At the r2SCAN level, the (100) facet of NaPb3 (space group Pm-3m) (outermost layer half a layer of NaPb, subsurface 2 Pb) shows a γ_surf of 0.42 J/m^2.

According to r2SCAN, the (113) facet of Ce2IrIn8 (space group P4/mmm) (outermost layer 2 In, subsurface CeIn) has a γ_surf of 0.91 J/m^2.

At the r2SCAN level, the (011) facet of Y4Al2O9 (space group P21/c) (outermost layer O, subsurface O and Al) shows a γ_surf of 1.36 J/m^2.

At the r2SCAN+rVV10 level, the (131) facet of β-SnS (outermost layer Sn, subsurface S) shows a γ_surf of 0.36 J/m^2.

At the r2SCAN+rVV10 level, the (101) surface of CsSH (space group I4/m) (ending in H over CsS2H) shows a γ_surf of 0.26 J/m^2.

According to r2SCAN, the (210) surface of RbBa2(N3)5 (space group P2/c) (ending in 3 N over 2 N, 3 N and RbBa2N3) has a γ_surf of 0.28 J/m^2.

According to r2SCAN, the (10-1) facet of CuGeF6 (space group P-1) (outermost layer F, subsurface 2 F) has a γ_surf of 0.36 J/m^2.

According to r2SCAN, the (011) surface of Sc6Ni5 (space group Immm) (ending in Sc over Ni and Sc) has a γ_surf of 1.47 J/m^2.

According to r2SCAN, the (11-20) facet of SrInAsO (space group P63mc) (outermost layer SrInAsO, subsurface SrInAsO) has a γ_surf of 0.71 J/m^2.

According to r2SCAN+U+rVV10, the (011) surface of C4H12N2O10P2V2 (space group P21/c) (ending in O over H) has a γ_surf of 0.61 J/m^2.

At the r2SCAN level, the (11-1) surface of Ca2Ir2Ge (space group C2/c) (ending in Ca over Ge) shows a γ_surf of 1.03 J/m^2.

At the r2SCAN+rVV10 level, the (100) facet of ordered SnTe0.2Se0.8 (space group I4) (outermost layer half a layer of SnTe, subsurface SnSe) shows a γ_surf of 0.33 J/m^2.

At the r2SCAN level, the (010) surface of Fe8Al2Si (space group C2/m) (ending in Fe8Al2Si over Fe8Al2Si) shows a γ_surf of 2.15 J/m^2.

According to r2SCAN, the (010) facet of K-phase YSiO2N (space group C2/c) (outermost layer 4 O, subsurface Y, half a layer of Y and 2 Si) has a γ_surf of 1.48 J/m^2.

According to r2SCAN, the (001) facet of CeMnGe (space group P4/nmm) (outermost layer Ce, subsurface Ge) has a γ_surf of 0.82 J/m^2.

At the r2SCAN level, the (100) facet of V4Si2C (space group Pbam) (outermost layer V, subsurface V and Si) shows a γ_surf of 3.07 J/m^2.